Formula, Symmetry, Case, Theory, Remark, Result
reaction Si2H6* → 2 SiH3* on Si-terminated CoSi2(111) precovered with 3.4 (EtCp) per nm², -, surface cell area 1.49 nm², r2SCAN+rVV10//rev-vdW-DF2, the same calculation in rev-vdW-DF2 missed its lab check on clean surfaces' barriers; the layer has a lower arrangement that the search missed; DFT didn't follow the whole path, activation barrier from the adsorbed reactant 2.12 eV; energy of the transition state relative to the gas-phase reactant 1.76 eV
"Hf₀.₅Zr₀.₅O₂, polar orthorhombic phase (Pca21)", -, "(101) thin film, in-plane biaxial strain -3%, one Hf₁₆Zr₁₆O₆₄ quasirandom supercell, homogeneous ferroelectric switching along the polar/spacer layer-exchange path", r2SCAN+rVV10, -, volume per cation site (at the transition state) 33.59 Å³; calculated band gap (at the transition state) 4.7 eV
B3-type GaN with cation-site occupancies of 12.5% Sr and 12.5% Zr, -, "cell and ions relaxed to zero stress, single Ga₃₆Sr₆Zr₆N₄₈ SQS cell", HSE06 on r2SCAN+rVV10 geometries, this method missed its lab check, calculated band gap (counting any defect levels) 2.1 eV
first transition state in the aqueous cleavage of the Ge-O bond of Ge(GeH3)2(OH)-OGeH3 (a cluster model of germanium's native oxide) by F⁻, -, "3 further explicit waters, etchant at 1 mol/L, associative path; at this point: Ge-F forms", B3LYP-D4/C-PCM, -, Ge-O distance (bond to the leaving group) 1.843 Å; magnitude of the imaginary frequency 52 cm-1; Ge-F distance (forming bond) 2.579 Å; angle between the forming bond and the bond to the leaving group 167 degrees
gas-phase dissociative ionization e⁻ + AlCl3(NMe3) → AlCl3 + NMe3⁺ + 2 e⁻, -, -, CCSD(T)//ωB97X-D3(BJ), not checked against measurements, thermochemical threshold energy at 0 K 9.74 eV
C on O's site with added H near the interface of amorphous Al2O3 on amorphous InGa3Zn2O8, -, 5.9 Å into the amorphous InGa3Zn2O8 from interface 1, r2SCAN, one site in one model; one charge is only metastable; the passivant doesn't stay bonded at the defect; includes a wider rearrangement of the stack; an unsure charge correction; the same calculation in HSE06 missed its lab check, transition level above valence band of amorphous InGa3Zn2O8 (+5/+4) 4.59 eV
zincblende CdTe, F-43m, C replacing Cd, r2SCAN+rVV10 with HSE06 band edges, "spin-orbit coupling matters here, and is left out; a charge may not be stable", transition level above valence band (+2/+1) 0.24 eV; transition level below conduction band (+2/+1) 1.34 eV
IrAl, Pm-3m, O at a vacancy of Ir near Ir on Al's site, PBEsol, not checked against measurements; may not be converged with the cell's size, formation energy relative to that of interstitial O next to a vacancy of Al -0.74 eV